Sc₅Co₂Bi in P4/mmm
functional: r2SCAN+rVV10
magnetic moment: 0.4 Bohr magnetons per atom

MgTa₄N₃ in R3̄m
functional: r2SCAN
magnetic moment: 0.0 Bohr magnetons per atom

X2-Y₂SiO₅ in C2/c
functional: r2SCAN
magnetic moment: 0.0 Bohr magnetons per atom

La3Ti4O12 in Pmm2
functional: r2SCAN
magnetic moment: 0.0 Bohr magnetons per atom